Ba2AsCl in I41/amd by HSEsol -> static dielectric constant 15.3
BaGe7P12 in R-3 by r²SCAN+rVV10, quasi-harmonic to first order -> thermal expansion along c at 300 K by r2SCAN 7.8 10⁻⁶/K
AgPO4 in C2/c by r²SCAN+rVV10 -> volume 13.2 Å³/atom
ZnIn2SnP4 in I-4 by G0W0 with spin-orbit coupling -> theoretical band gap 1.50 eV
holmium oxysulfide in P-3m1 by HSE06 -> lattice thermal conductivity in its best direction at 300 K by the Boltzmann equation in HSE06 16.52 W/(m K)
TiV2O6 in Pbcn by r²SCAN+U -> largest atomic moment 0.82 μB, magnetisation 0.26 T, lead of parallel spins over the best other order 1.9 meV per magnetic atom
ErHSe in P-6m2 by r²SCAN+rVV10 -> volume 15.8 Å³/atom
Na2HgS2 in P21/c by HSE06 -> theoretical band gap 2.83 eV
CaBi2Te4 in R-3m by r²SCAN, of the electrons alone, at long wavelengths -> birefringence 0.650, refractive index 3.730
Cr3Si-type Mo3Sn by r²SCAN -> bulk modulus 230 GPa
zinc monoselenide by r²SCAN, harmonic -> highest phonon by r2SCAN 248 cm⁻¹, lowest phonon among the waves that double the cell (negative if imaginary) by r2SCAN 55 cm⁻¹, ratio of the lowest phonon gap's upper edge to its lower by r2SCAN (1 if there is no gap) 1.00
stannite-type copper magnesium tin sulfide by r²SCAN -> shear modulus 26 GPa, Young's modulus 71 GPa